Calculated properties

Calculations on NbRh [Pmma] with r2SCAN yield an electronic DOS in a window of about ±0.4 eV centered on the Fermi energy of 0.934 states/eV per atom.
With r2SCAN, we obtain for chlorine on the carbon site (Cl_C) (site 2 of 3) in Ti8C5 [R-3m, No. 166] (1 in every 10 substituted) an electronic DOS in a window of about ±0.4 eV centered on the Fermi energy of 0.459 states/eV per atom.
With HSE12, we obtain for platinum on the aluminum site (Pt_Al) in Ti3AlC2 [P63/mmc, No. 194] (1 in every 8 substituted) an electronic DOS in a window of about ±0.4 eV centered on the Fermi energy of 0.242 states/eV per atom.
With HSE06, we obtain for Y5ZrSb6 [C2/m] an electronic DOS in a window of about ±0.4 eV centered on the Fermi energy of 0.236 states/eV per atom.
Calculations on a neutral S vacancy (site 2 of 4) in In3Ga3S8 [Imm2] (28-atom cell) with r2SCAN+SOC yield an electronic DOS in a window of about ±0.4 eV centered on the Fermi energy of 0.191 states/eV per atom.
With HSE06, we obtain for copper on the rhodium site (Cu_Rh) in NbRh3 [Pm-3m, No. 221] (dopant: Cu, 16.7%) an electronic DOS in a window of about ±0.4 eV centered on the Fermi energy of 0.360 states/eV per atom.
Calculations on Ag substituting for Pt (12-fold site) in Sc2Pt3CuSi4 [P-4m2] (1 in 12) with LDA yield an electronic DOS in a window of about ±0.4 eV centered on the Fermi energy of 0.436 states/eV per atom.
Calculations on a neutral lanthanum-on-gallium antisite defect (La_Ga) (site 1 of 3) in La2Cu3Ga4Al [P-4m2, No. 115] (30 atoms per supercell) with MVS yield an electronic DOS in a window of about ±0.4 eV centered on the Fermi energy of 0.411 states/eV per atom.
With r2SCAN, we obtain for a neutral Cu interstitial in CuSbF6 [Fm-3m] (32-atom cell) an electronic DOS in a window of about ±0.4 eV centered on the Fermi energy of 0.157 states/eV per atom, a M_tot per cell of 0.000 Bohr magnetons and a largest on-site spin moment of 0.000 Bohr magnetons.
Calculations on a neutral gold self-interstitial (Au_i) in MgAu5Bi [P4/mmm, No. 123] (28 atoms per supercell) with HSE06 yield an electronic DOS in a window of about ±0.4 eV centered on the Fermi energy of 0.284 states/eV per atom.
With HSE12, we obtain for a neutral niobium-on-molybdenum antisite defect (Nb_Mo) in NbWMoS6 [P3m1, No. 156] (36 atoms per supercell) an electronic DOS in a window of about ±0.4 eV centered on the Fermi energy of 0.261 states/eV per atom.
Calculations on aluminum on the silicon site (Al_Si) in Ba2Ga3Si [P-6m2, No. 187] (1 in every 4 substituted) with HSE06 yield an electronic DOS in a window of about ±0.4 eV centered on the Fermi energy of 0.422 states/eV per atom.
With BEEF-vdW, we obtain for a neutral vacancy on the nitrogen sublattice (v_N) (site 4 of 5) in Ta2NbV2N5 [P3m1, No. 156] (40 atoms per supercell) an electronic DOS in a window of about ±0.4 eV centered on the Fermi energy of 0.263 states/eV per atom, a spin polarization ratio near the Fermi energy of 10.74 %, a M_tot per cell of 0.755 Bohr magnetons and a largest on-site spin moment of 0.265 Bohr magnetons.
With PBEsol, we obtain for a neutral vacancy on the chromium sublattice (V_Cr) in CrIr2Rh [I4/mmm, No. 139] (32 atoms per supercell) an electronic DOS in a window of about ±0.4 eV centered on the Fermi energy of 1.052 states/eV per atom, a spin polarization ratio near the Fermi energy of 11.27 %, a M_tot per cell of 5.983 Bohr magnetons and a largest on-site spin moment of 1.190 Bohr magnetons.
With PBEsol, we obtain for cobalt on the rhodium site (Co_Rh) in BaRhZn2 [R3m, No. 160] (1 in every 8 substituted) an electronic DOS in a window of about ±0.4 eV centered on the Fermi energy of 0.558 states/eV per atom.
With r2SCAN, we obtain for a neutral vacancy on the nitrogen sublattice (V_N) in Sc3GaN [Pm-3m, No. 221] (35 atoms per supercell) an electronic DOS in a window of about ±0.4 eV centered on the Fermi energy of 0.564 states/eV per atom.